Simulation summary

1. MgO in Fm-3m, Se on O's site, neutral: HSE06 hybrid DFT selenium–magnesium distance for the 6 closest magnesium neighbors 2.30 Å, force constant k of the Se–Mg stretch (6 nearest Mg atoms) 10.3 eV/Å²